Task: estimate the DFT (r2SCAN) result for an O self-interstitial in β-Ga₂O₃ (space group C2/m) (net spin 0 μB at charge 0 and 1 μB at charge -1, in a metastable form at charge 0) (remark: one charge is never the lowest (negative U); such values missed their lab check).
Answer: lattice relaxation energy in charge state 0, starting from the relaxed structure of charge state -1 2.12 eV

Task: estimate the LC-ωPBE-D3(BJ)/SMD//B3LYP-D4 with no outer waters result for the aqueous conversion of [Ce(C2H5O7P2)(OH)(H2O)4] (dodecahedral, singlet, ligand bound by 3 phosphoryl O, protonated at alcohol O and phosphoryl O) to [Ce(C2H5O7P2)(OH)(H2O)3] (pentagonal bipyramidal, singlet, ligand bound by 3 phosphoryl O, protonated at alcohol O and phosphoryl O) (balanced by liquid water; ligand, in any protonation state: 1-hydroxyethane-1,1-diphosphonate) (remark: not checked against measurements).
Answer: standard free energy change ΔG° at 25 °C -9.9 kJ mol⁻¹

Task: estimate the DFT (PBEsol) result for the band of the Si-O stretch of OH bonded to Hf and Si (one mode per cell) at the reacting site before the step O-HfI3* + H2S → O-HfI2(SH)* + HI (earlier: HfI4 binds at O-H and loses I as HI) on α-cristobalite SiO₂(101) slab bearing 4.9 single silanols (≡Si-OH) per square nanometer of surface (1.6 nm² cell) (remark: such values missed their lab check in r2SCAN+rVV10; less sure, as it couples to atoms that were held).
Answer: ν̃_harm 797 cm⁻¹

Task: estimate the DFT (r2SCAN) result for an O atom (bonded to 3 In and 1 Zn; 2.28 Å from the defect) at an O vacancy (charge +2; the missing O was bonded to 2 In and 2 Zn; nearest metals Zn at 1.8 Å, In at 2.6 Å, Zn at 2.6 Å, In at 2.7 Å and In at 3.4 Å) in amorphous In-Ga-Zn oxide (In:Ga:Zn = 2:1:3) (remark: such values missed their lab check; a learned potential made the glass; includes a lasting rearrangement of the glass).
Answer: ¹⁷O C_Q 2.06 MHz and quadrupolar asymmetry 0.85

Q: What does PBEsol ΔSCF on r2SCAN+rVV10 geometries give for a surface Hf atom (bonded to 4 O and 2 F, and to S of the adsorbate; 1.0 Å below the adsorbate-free surface's top heavy atom) beside intact adsorbed H2S on fluorinated m-HfO₂(001) with 7.6 bridging F/nm² (coverage 0.95 per nm²) (remark: its lab check passed, but had no case like this; one of several forms of this termination; the surface is metastable, as it has a lower form; its calibration, in a metal, may not carry over; less sure for a transition metal in a compound)?
A: The E_B(Hf 4f7/2) (adsorbate-free surface E_vac = 0, calibrated to one experimental line) is 22.21 eV.

Task: estimate the DFT (r2SCAN) result for oxygen interstitial at the As-core 90-degree Shockley partial in AsGa (space group F-43m) (Burgers vector 1/6⟨112⟩, line along ⟨110⟩, glide plane (111), core structure: glide set, with the double-period reconstruction, one defect per 16.0 Å of line).
Answer: distance between oxygen and its closest atom in the bulk, charge 0 1.75 angstrom, q_Löwdin(O), bulk, defect charge 0 -0.73 e and bulk defect relaxation volume (q = 0) 13.2 Å³

Q: What does ωB97M-V/SMD//B3LYP-D4 with no outer waters give for the [Sn(C₃H₂O₄)₂(H₂O)₂] species in an aqueous medium (octahedral, singlet, ligand bound by 4 carboxyl O; ligand, in any protonation state: malonate)?
A: The smallest Wiberg bond index for carboxy O atoms bound to Sn is 0.50, the max WBI(Sn–O_carboxyl) is 0.52 and the Sn–OH₂ bond order (Wiberg) is 0.36.

Task: estimate the hybrid DFT (HSE06) result for a defect pair of an O vacancy and a N-for-O substitution in rock-salt MgO (charge +2, spin 1/2, about C2 symmetry, nucleus: Mg with 5 O at 2.03 to 2.11 Å and 1 N at 2.19 Å, 2.19 Å from the atom with the most spin, mean of 2 alike).
Answer: ²⁵Mg nuclear quadrupole coupling constant 2.95 MHz, η_EFG 0.21, net unpaired spin inside the atomic Voronoi polyhedron 0.037 electrons, site-projected net spin of s character (PAW sphere) 0.002 electrons, PAW-sphere p spin population of the atom 0.007 electrons and d-orbital spin population in the atom's PAW sphere 0.005 electrons

Q: What does HSE06-D3(BJ)//r2SCAN+rVV10 give for the reaction O-H* + Sn(NMe2)4 → O-Sn(NMe2)3* + HNMe2 (first ligand exchange) on monoclinic ZrO₂(-111) surface, hydroxylated to 2.3 terminal OH nm⁻² and 2.3 bridging OH nm⁻², with 2.3 H₂O nm⁻² (1.33 nm² cell) (remark: r2SCAN+rVV10 missed its lab check on barriers; a barrierless path may exist; a lower path may exist)?
A: The surface reaction barrier from the adsorbed reactant, E_act is 0.11 eV, the TS energy vs. separated reactants is -1.34 eV and the reverse barrier height with respect to the products in their adsorbed state is 0.10 eV.

Task: estimate the rev-vdW-DF2 result for the reaction SiBr2CH3* → SiBrCH3* + Br* on Si-terminated Mo5Si3(110) (remark: the saddle is mainly another motion than the bond's breaking).
Answer: Si-Br bond length in the transition state (breaking bond) 2.44 angstrom, ν‡ (magnitude of the imaginary frequency, fixed slab) 10 cm⁻¹, net Bader charge on the adsorbate in the activated complex -0.31 e and ZPE correction to E_a,fwd -0.01 eV

Task: estimate the DFT (r2SCAN) result for an extra Mn atom in fluorosilicate glass (SiOF) with 7% F (charge 0, mean over cells) (remark: not checked against measurements; the glass is a bond-switching model; charge or spin leaves the guest in some cells).
Answer: overall barrier to travel 10 Å from the most stable position 2.28 eV

Task: estimate the rev-vdW-DF2 result for atomic F on the Si-terminated NiSi2(111) surface (the most weakly bound atom of an adsorbed layer of 9.8 F atoms/nm² (5 per cell), with the others left on the surface, most stable site) (remark: metastable, as a structure with another adatom moved lies lower).
Answer: vertical offset of F above the highest atoms of the clean substrate 1.68 angstrom, nearest-neighbor F–Si distance 1.62 angstrom, shortest distance from this fluorine atom to another fluorine atom of the layer 2.90 angstrom and partial charge on F from Bader analysis -0.81 e